With rev-vdW-DF2, we obtain for H2 adsorbed on Al-terminated Al3Ta(110) precovered with 21.5 H per nm² (1.4 nm² cell) (remark: the layer is metastable) a H-H bond length within the adsorbate of 0.75 Å.